{"formula": "Ca2(SO4)(OH)2", "sg": "C2/c", "xc": "r²SCAN shifted to the HSE06 gap", "refractive index at long wavelengths": 1.57, "electronic permittivity": 2.46, "refractive index at 589 nm": 1.58, "birefringence at long wavelengths": 0.016, "birefringence at 589 nm": 0.017, "Abbe number": 73}
{"formula": "Cs3HBr2", "sg": "P-3m1", "xc": "r²SCAN+rVV10 shifted to the HSE06 gap", "refractive index at long wavelengths": 1.64, "electronic permittivity": 2.70, "refractive index at 589 nm": 1.67, "birefringence at long wavelengths": 0.008, "birefringence at 589 nm": 0.009, "Abbe number": 29}
{"formula": "Ta₃Y₇O₁₈", "sg": "P-1, No. 2", "xc": "r²SCAN shifted to the HSE06 gap", "refractive index at long wavelengths": 2.03, "electronic permittivity": 4.12, "refractive index at 589 nm": 2.07, "birefringence at long wavelengths": 0.038, "birefringence at 589 nm": 0.043, "Abbe number": 38}
{"formula": "CaTlSbI₆", "sg": "P312, No. 149", "xc": "r²SCAN shifted to the HSE06 gap+SOC", "refractive index at long wavelengths": 2.39, "electronic permittivity": 5.69, "refractive index at 589 nm": 2.72, "birefringence at long wavelengths": 0.002, "birefringence at 589 nm": 0.004, "onset of direct absorption at 1 per μm [eV]": 2.44}
{"formula": "MnFr₂Cl₅", "sg": "I4mm, No. 107", "xc": "r²SCAN+U+rVV10 shifted to the HSE06 gap", "refractive index at long wavelengths": 1.76, "electronic permittivity": 3.10, "refractive index at 589 nm": 1.91, "birefringence at long wavelengths": 0.132, "birefringence at 589 nm": 0.207, "onset of direct absorption at 1 per μm [eV]": 2.32}
{"formula": "Cs4Rb3NaCl8", "sg": "R-3m", "xc": "r²SCAN+rVV10 shifted to the HSE06 gap", "refractive index at long wavelengths": 1.57, "electronic permittivity": 2.47, "refractive index at 589 nm": 1.59, "birefringence at long wavelengths": 0.002, "birefringence at 589 nm": 0.002, "Abbe number": 48}
{"formula": "C₇H₅CuN₆S", "sg": "P2₁/c, No. 14", "xc": "r²SCAN+rVV10 shifted to the HSE06 gap", "refractive index at long wavelengths": 2.03, "electronic permittivity": 4.11, "refractive index at 589 nm": 2.14, "birefringence at long wavelengths": 0.589, "birefringence at 589 nm": 0.717, "onset of direct absorption at 1 per μm [eV]": 1.74}
{"formula": "Cs2MgCdBi2", "sg": "P-4m2", "xc": "r²SCAN+rVV10 shifted to the HSE06 gap", "refractive index at long wavelengths": 3.24, "electronic permittivity": 10.5, "refractive index at 589 nm": 3.74, "birefringence at long wavelengths": 0.407, "birefringence at 589 nm": 0.225, "onset of direct absorption at 1 per μm [eV]": 0.56}
{"formula": "CrBaO₄", "sg": "I4₁/a, No. 88", "xc": "r²SCAN shifted to the HSE06 gap", "refractive index at long wavelengths": 2.03, "electronic permittivity": 4.14, "refractive index at 589 nm": 2.11, "birefringence at long wavelengths": 0.033, "birefringence at 589 nm": 0.037, "Abbe number": 19, "experiment": "CrBaO4 (hashemite, Pnma): refractive index = 1.96 (at 589 nm, orthorhombic)"}
{"formula": "Sc₄Y₃LaO₁₂", "sg": "Pm, No. 6", "xc": "r²SCAN shifted to the HSE06 gap", "refractive index at long wavelengths": 2.00, "electronic permittivity": 4.01, "refractive index at 589 nm": 2.04, "birefringence at long wavelengths": 0.046, "birefringence at 589 nm": 0.049, "Abbe number": 44}
{"formula": "Ga2TeS2", "sg": "Cc", "xc": "r²SCAN+rVV10 shifted to the HSE06 gap", "refractive index at long wavelengths": 2.60, "electronic permittivity": 6.78, "refractive index at 589 nm": 2.82, "birefringence at long wavelengths": 0.063, "birefringence at 589 nm": 0.083, "onset of direct absorption at 1 per μm [eV]": 2.59}
{"formula": "ordered Sn₀.₅Si₀.₅PO₄", "sg": "C2/m, No. 12", "xc": "r²SCAN shifted to the HSE06 gap", "refractive index at long wavelengths": 1.81, "electronic permittivity": 3.27, "refractive index at 589 nm": 1.84, "birefringence at long wavelengths": 0.035, "birefringence at 589 nm": 0.035, "Abbe number": 39}